Computed values

Task: estimate the r²SCAN result for BaLaTe4(100) surface in #12.
Answer: WF 4.64 eV

Task: estimate the r2SCAN+rVV10 result for Sr2Ga(101) surface in #62.
Answer: WF 2.47 eV

Task: estimate the r2SCAN+rVV10 result for the (011) surface of ZrAsS in Immm.
Answer: WF 5.02 eV

Q: What does r²SCAN give for the (001) surface of Ta4Nb2W3 in I4/mmm?
A: The WF is 3.79 eV.

Q: What does r²SCAN give for the (110) surface of AlV2O4 in Fd-3m?
A: The WF is 4.43 eV.

Task: estimate the r²SCAN result for Nb2Cu2Ga3(112) surface in #63.
Answer: WF 4.43 eV

Task: estimate the r²SCAN result for the (111) surface of MnGa2 in P4/mmm.
Answer: WF 4.49 eV

Task: estimate the r²SCAN result for LaIrSi-type BaPtAs(502) surface.
Answer: WF 2.99 eV

Task: estimate the r²SCAN result for Fe4Co5Ge(010) surface in #12.
Answer: WF 4.85 eV

Q: What does r²SCAN give for Sc6As5Te(10-1) surface in #12?
A: The WF is 3.85 eV.

Task: estimate the r²SCAN result for Sr2PdAl2(100) surface in #15.
Answer: WF 2.26 eV

Task: estimate the r²SCAN result for Nb5Pd4P4(100) surface in #87.
Answer: WF 4.34 eV

Q: What does r2SCAN+rVV10 give for La5Sb4Te(001) surface in #71?
A: The WF is 2.87 eV.

Q: What does r²SCAN give for the (113) surface of Sr5Rh14B10 in Fmmm?
A: The WF is 3.11 eV.

Q: What does r2SCAN+rVV10 give for LaScSi3(101) surface in #63?
A: The WF is 3.75 eV.

Task: estimate the r²SCAN result for La2IrGe(20-1) surface in #11.
Answer: WF 2.75 eV

Task: estimate the r²SCAN result for Zr2TiN3(103) surface in #71.
Answer: WF 2.25 eV

Task: estimate the r²SCAN result for HfMnSi(101) surface in #62.
Answer: WF 3.76 eV

Task: estimate the r²SCAN result for Ni2In-type Zr2Al(11-20) surface.
Answer: WF 4.14 eV

Q: What does r²SCAN give for the (100) surface of RuTaO4 in I41md?
A: The WF is 5.43 eV.

Task: estimate the r²SCAN result for Zr2Co2In(201) surface in #127.
Answer: WF 4.00 eV

Task: estimate the r2SCAN+rVV10 result for BaBiSb(011) surface in #11.
Answer: WF 3.84 eV

Task: estimate the r²SCAN result for the (103) surface of TbAl4 in Imma.
Answer: WF 4.19 eV

Q: What does r²SCAN give for Ta2Ni7(130) surface in #12 (without spin polarization)?
A: The WF is 4.55 eV.